Computed values

* aqueous cleavage of the B-O bond of B(OH)F-OSi(OH)3 (a cluster model of borosilicate glass) by HF2⁻ with NH4⁺, associative mechanism, 3 additional explicit waters, preformed etchant complex at 1 mol/L: PBE0-D3(BJ)/SMD//B3LYP-D4 (remark: this method missed its lab check; no saddle was found, so a constrained structure stands in for it) Gibbs free energy change from the isolated reactants to transition state 3 (boron–oxygen bond scission) at 25 °C 24.2 kJ mol⁻¹
* the aqueous oxidation of the Ge-Si bond of Ge(OH)3-SiH3 (a cluster model of SiGe) by H2O2 with HF, 3 further explicit waters, etchant at 1 mol/L, its parts already together, multistep oxidation: ωB97M-V/SMD//B3LYP-D4 (remark: this method missed its lab check; in ωB97M-V/SMD it lies below a neighboring minimum, so is no barrier from that side) G_rel of the 3rd TS (2 H transfers, T = 25 °C, separated reactants as reference) -5.2 kJ mol⁻¹